{"compound": "Pt3Al", "space_group": "I4/mcm", "system": "Cd substituting for Al, 1 in 8", "method": "DFT-r2SCAN", "remark": "doubtful: it includes the strain energy of another functional's geometry", "substitution energy [eV]": 2.40}
{"compound": "ScIn3N4", "space_group": "Pm-3m", "method": "DFT-PBEsol", "compression modulus [GPa]": 185}
{"compound": "tetragonal Ti₂PdZn", "space_group": "No. 99", "system": "(110) face, 9.0 Å film", "method": "DFT-PBEsol", "calculated band-gap energy [eV]": 0.00}
{"compound": "orthorhombic PdNi₃", "space_group": "No. 59", "system": "(100) face, 6.2 Å film", "method": "DFT-PBEsol", "average distance from each atom to its closest neighbor [angstrom]": 2.482, "film thickness t from the outermost nuclear positions [angstrom]": 4.244, "minimum interatomic distance [angstrom]": 2.465}
{"compound": "B3 BeTe", "system": "(110) face, 11.9 Å film", "method": "DFT-PBEsol", "calculated minimum vertical band gap [eV]": 2.061, "experiment": "bulk BeTe (F-43m): smallest direct gap = 4.2 eV"}
{"compound": "Si3C", "space_group": "Pmn21", "system": "N substituting for C, 1 in 8", "method": "DFT-r2SCAN", "DOS within ~0.4 eV of EF [states/eV per atom]": 0.119}
{"compound": "C15 LaRu₂", "system": "V_La⁰ center, 24-atom cell", "method": "DFT (LDA)", "DOS within ~0.4 eV of EF [states/eV per atom]": 1.527}
{"compound": "Pb2SeTe", "space_group": "R-3m", "system": "(11-20) surface, 4.4 Å film", "method": "DFT-HSE06", "electron affinity (EA) [eV]": 3.22}
{"compound": "TaB", "system": "slab model of the (001) surface, about 8 Å thick, with Mo for the outermost Ta", "method": "RPBE", "DOS within ~0.2 eV of EF [states/eV per atom]": 0.525}
{"compound": "hexagonal ThCd₂", "space_group": "No. 191", "system": "(112̄0) face, 15.1 Å film", "method": "DFT-r2SCAN", "remark": "doubtful", "DOS within ~0.2 eV of EF [states/eV per atom]": 0.938}
{"compound": "monoclinic Ti₃TaNi₂Al₆", "space_group": "No. 10", "system": "(100) face, 6.7 Å film", "method": "DFT-PBE", "DOS within ~0.2 eV of EF [states/eV per atom]": 0.791}
{"compound": "Fe3Co2", "system": "(0001) film, about 8 Å thick ({111} on the underlying cubic axes)", "method": "DFT-PBEsol", "DOS within ~0.2 eV of EF [states/eV per atom]": 0.871, "spin polarisation in the vicinity of the Fermi level [%]": -68.26, "largest on-site spin moment [Bohr magnetons]": 2.616}
{"compound": "monoclinic WSeTe", "space_group": "No. 6", "method": "DFT (LDA)", "formation energy [eV atom⁻¹]": -0.25}
{"compound": "monoclinic Cu₄Mn₂SiGeS₈", "space_group": "No. 6", "method": "DFT-r2SCAN", "formation energy [eV atom⁻¹]": -0.67}
{"compound": "cubic double perovskite Sr₂NiWO₆", "method": "DFT-r2SCAN", "formation energy [eV atom⁻¹]": -2.65}
{"compound": "rhombohedral HfSiC₂", "space_group": "No. 160", "system": "In_Si center, 1 in 7", "method": "PBEsol0", "calculated electronic gap between occupied and empty levels [eV]": 0.000}
{"compound": "monoclinic Hg₉Zn₉P₂S₁₆", "space_group": "No. 8", "system": "close pair", "method": "r2SCAN+SOC", "remark": "doubtful: it includes the strain energy of another functional's geometry", "pair interaction energy (negative = attractive) [eV]": 0.299}
{"compound": "GaAlN2", "space_group": "P3m1", "method": "HSE06@PBE", "calculated band-gap energy [eV]": 4.24}
{"compound": "monoclinic SnGeSe₄", "space_group": "No. 12", "method": "MACE-MPA-0+D3(BJ) (machine-learned potential)", "lowest optical phonon frequency at Γ (imaginary shown as negative) [1/cm]": 53.39}
{"compound": "Hf2TiS6", "space_group": "C2/m", "system": "sheet, 2 layers", "method": "DFT (LDA)", "electron affinity (EA) [eV]": 5.91}
{"compound": "monoclinic CdZnCl₄", "space_group": "No. 10", "system": "2D sheet, 3 layers", "method": "PBE+D3(BJ)", "cleavage energy Ecl [J m⁻²]": 0.20}
{"compound": "TaNbCS₂", "system": "2D sheet", "method": "DFT-PBEsol", "DOS within ~0.4 eV of EF [states/eV per atom]": 0.258, "enthalpy of mixing from the two-dimensional end members Nb₂CS₂ and Ta₂CS₂ of the same structure type [meV atom⁻¹]": -2.326}
{"compound": "tetragonal Mn₂B", "space_group": "No. 140", "system": "(101) face, 6.4 Å film", "method": "DFT-r2SCAN", "remark": "doubtful", "vacuum work function [eV]": 4.51}
{"compound": "monoclinic Bi₃SbTe₆", "space_group": "No. 8", "system": "2D sheet, 2 layers", "method": "PET-OMat-S+D3(BJ) (machine-learned potential)", "cleavage energy Ecl [J m⁻²]": 0.41}
{"compound": "half-Heusler TiPtGe", "space_group": "F-43m", "system": "(110) surface, 6.3 Å film", "method": "DFT-PBE", "remark": "doubtful: it includes the strain energy of another functional's geometry", "surface energy per unit area [J m⁻²]": 1.93}
{"compound": "trigonal GeSi₄C₅", "space_group": "No. 156", "system": "Ga_Si center (site 2 of 4), 1 in 16", "method": "r2SCAN+rVV10+SOC", "calculated widest gap in the density of states around EF [eV]": 1.653, "calculated electronic gap between occupied and empty levels [eV]": 0.000}
{"compound": "monoclinic Mo₃PtSSe₄Te₃", "space_group": "No. 6", "method": "rev-vdW-DF2", "formation energy [eV atom⁻¹]": -0.42}
{"compound": "rock-salt BaS", "space_group": "Fm-3m", "system": "(001) surface, 16.1 Å film", "method": "DFT-PBE", "calculated band-gap energy [eV]": 2.13, "experiment": "bulk BaS (rock salt, Fm-3m): band gap = 3.8 eV"}
{"compound": "monoclinic TiPt₃SSe₇", "space_group": "No. 6", "system": "V_Pt⁰ center (next to 2 S and 4 Se), 24-atom cell", "method": "PBE+D3(BJ)", "mean outward displacement of first-shell atoms from the defect site [angstrom]": -0.062, "maximum atomic displacement in the host lattice [angstrom]": 0.544}
{"compound": "KMgP", "space_group": "Cmme", "system": "Ba substituting for K, under -4.5% of biaxial strain in the (110) plane (on the ordered crystal's own axes), 1 in 8", "method": "DFT-PBEsol", "lattice constant a [angstrom]": 5.970, "cell parameter along the b axis [angstrom]": 6.403, "cell length c [angstrom]": 7.185, "average distance from the dopant site to its 14 nearest neighbors [angstrom]": 3.500, "relative variation of the volume per atom [%]": 0.288}
{"compound": "monoclinic TiO", "system": "(100) face, 5.3 Å film", "method": "DFT-r2SCAN", "DOS within ~0.2 eV of EF [states/eV per atom]": 0.570}
{"compound": "rhombohedral Ti₃Mo₃Co₇", "space_group": "No. 160", "system": "Fe_Co center (next to 6 Co), 14.3% Fe", "method": "DFT-PBEsol", "lattice constant a [angstrom]": 4.692, "cell length c [angstrom]": 25.18, "average distance from the dopant site to its 6 nearest neighbors [angstrom]": 2.344, "relative variation of the volume per atom [%]": 0.182}